Calculated properties

- BH2OC(CH3)(CHC(CH3)(O)) adsorbed on Pt(111): rev-vdW-DF2 minimum adsorbate–surface B–Pt distance 2.37 Å, minimum adsorbate–surface C–Pt distance 2.19 Å, minimum adsorbate–surface O–Pt distance 2.09 Å, max. B-H bond length (adsorbate) 1.21 Å, length of the B–O bond in the adsorbed state 1.43 Å, max. O-C bond length (adsorbate) 1.34 Å